Task: estimate the PBEsol result for Sr₂HfTaO₆ (P4/mmm) (1 + 1 superlattice).
Answer: N(E) within ~0.4 eV of EF 0.178 states/eV per atom, G_VRH 89.48 GPa, VRH Young's modulus 231.5 GPa, Poisson's ratio from the Hill-averaged bulk and shear moduli 0.294, longitudinal wave velocity of the polycrystalline aggregate 6.255 km/s and shear sound speed (polycrystalline) 3.380 km/s

Q: What does LDA give for strontium digermanide (P6/mmm)?
A: The N(E) within ~0.4 eV of EF is 0.436 states/eV per atom.

Task: estimate the PBEsol result for Th₂SiGeTe₂ (P4/nmm) (2 + 2 superlattice) (remark: doubtful: the k-mesh, or the interpolation on it, may be too coarse).
Answer: N(E) within ~0.4 eV of EF 0.280 states/eV per atom

Task: estimate the r²SCAN result for ZrTiSi₂ (P2₁/m).
Answer: N(E) within ~0.4 eV of EF 0.349 states/eV per atom

Task: estimate the PBE result for Pd₂SiGe (P2₁/c) (2 + 2 superlattice).
Answer: N(E) within ~0.4 eV of EF 0.314 states/eV per atom

Task: estimate the revPBE result for palladium (remark: doubtful).
Answer: N(E) within ~0.4 eV of EF 1.711 states/eV per atom

Task: estimate the PBEsol result for HfTiPd₂Cd₂Zn₂ (Pmm2) (1 + 1 superlattice) (remark: doubtful: the average over energy may be far from the value at the Fermi level itself, and can even change the other way).
Answer: N(E) within ~0.4 eV of EF 0.672 states/eV per atom

Q: What does AM05 give for TaSbNb₂C₂S₂ (Pmm2) (1 + 1 superlattice)?
A: The N(E) within ~0.4 eV of EF is 0.318 states/eV per atom.

Task: estimate the optB88-vdW result for Ni2SnBi (P-6m2) (1 + 1 superlattice).
Answer: N(E) within ~0.4 eV of EF 0.541 states/eV per atom and maximum phonon frequency at Γ (simulation cell) 246.4 cm-1

Task: estimate the SCAN result for NbMoNi₆ (Pmm2) (1 + 1 superlattice).
Answer: N(E) within ~0.4 eV of EF 0.669 states/eV per atom

Task: estimate the revPBE result for ZrNbN2 (P4/mmm).
Answer: N(E) within ~0.4 eV of EF 0.450 states/eV per atom

Q: What does LDA give for Sn₂S₂TeSe (P3m1) (1 + 1 superlattice)?
A: The N(E) within ~0.4 eV of EF is 0.283 states/eV per atom.

Task: estimate the PBEsol result for orthorhombic NiGe (Pnma).
Answer: N(E) within ~0.4 eV of EF 0.322 states/eV per atom

Q: What does PBE give for Nb4CN2 (I-4m2)?
A: The N(E) within ~0.4 eV of EF is 0.453 states/eV per atom.

Task: estimate the PBEsol result for CuAgIn₅Sn (P4mm) (2 + 2 superlattice).
Answer: N(E) within ~0.4 eV of EF 0.363 states/eV per atom

Task: estimate the PBE result for Ni₂GaAl (P4/mmm).
Answer: N(E) within ~0.4 eV of EF 0.447 states/eV per atom